Simulation summary

At the hybrid DFT (HSE06) level, B2 MnPd (Pm-3m) (-1.2% biaxial strain in the (001) plane) (remark: not the ground state; doubtful) shows an E<sub>strained</sub> − E<sub>unstrained</sub> of -7.847 meV per atom.
According to EDIP (force field), 6H-SiC (No. 186) (sheared by +1.8% between the [11-20] and [1-100] axes) has an E<sub>strained</sub> − E<sub>unstrained</sub> of 1.610 meV per atom and a shear stress of 2.768 GPa.
According to PET-OMat-S (machine-learned potential), MnFe<sub>3</sub> (No. 166) (+2.4% axial strain in the [0001] direction) has an E<sub>strained</sub> − E<sub>unstrained</sub> of 4.872 meV per atom and a uniaxial stress σ (positive in tension) of 5.511 GPa.
At the PET-OMAD-S (machine-learned potential) level, AgAlSiTe<sub>4</sub> (No. 82) (+2.4% strain along the [001] axis, no transverse cell relaxation) shows an E<sub>strained</sub> − E<sub>unstrained</sub> of 2.872 meV per atom and a uniaxial stress σ (positive in tension) of 1.242 GPa.
At the PET-OMat-S (machine-learned potential) level, BaCu<sub>4</sub>As<sub>2</sub> (No. 166) (+1.6% equibiaxial strain in (0001), other strain components zero) shows an E<sub>strained</sub> − E<sub>unstrained</sub> of 5.395 meV per atom and a mean biaxial stress (tension positive) of 2.878 GPa.
At the DFT (r2SCAN) level, Sc<sub>4</sub>SnSe<sub>3</sub> (No. 65) (-2.25% equibiaxial strain in (010), other strain components zero) (remark: doubtful) shows an E<sub>strained</sub> − E<sub>unstrained</sub> of 15.50 meV per atom.
At the PET-OMat-S (machine-learned potential) level, ZnS (No. 186) (+2% biaxial strain parallel to (0001)) shows an E<sub>strained</sub> − E<sub>unstrained</sub> of 7.235 meV per atom and a mean biaxial stress (tension positive) of 2.793 GPa.
At the DFT (r2SCAN) level, In<sub>5</sub>As<sub>3</sub>S<sub>3</sub> (No. 25) (+3.6% equibiaxial strain in (010), other strain components zero) shows an E<sub>strained</sub> − E<sub>unstrained</sub> of 19.46 meV per atom and a mean biaxial stress (tension positive) of 2.900 GPa.
At the r²SCAN+D3(BJ) level, ordered SnS<sub>1.2</sub>Te<sub>0.8</sub> (No. 156) (+1.6% biaxial strain parallel to (0001)) (remark: doubtful) shows an E<sub>strained</sub> − E<sub>unstrained</sub> of 4.368 meV per atom.
At the SevenNet-0 (machine-learned potential) level, Mg<sub>3</sub>Y<sub>4</sub>Co<sub>2</sub> (No. 10) (+1.5% strain along the [100] axis, no transverse cell relaxation) shows an E<sub>strained</sub> − E<sub>unstrained</sub> of 1.191 meV per atom and a uniaxial stress σ (positive in tension) of 1.034 GPa.
According to hybrid DFT (HSE06), BC8 Si (+3.6% axial strain in the [001] direction) has an E<sub>strained</sub> − E<sub>unstrained</sub> of 12.98 meV per atom and a uniaxial stress σ (positive in tension) of 6.460 GPa.
At the r²SCAN+SOC level, RhNi<sub>2</sub>Cu<sub>2</sub>Al<sub>5</sub> (No. 99) (-1% biaxial strain parallel to (001)) (remark: doubtful) shows an E<sub>strained</sub> − E<sub>unstrained</sub> of 1.389 meV per atom.